Computed values

La2In3Ge [Pmm2] by r2SCAN+SOC -> average volume per atom 28 Å3/atom
cubic Zr4C3O [No. 221] by DFT-PBEsol -> average volume per atom 12 Å3/atom
hexagonal AlB2 [No. 191] by r2SCAN-L -> average volume per atom 8 Å3/atom
trigonal In2Ga2NSb3 [No. 156] by PET-OMAD-S (machine-learned potential) -> average volume per atom 26 Å3/atom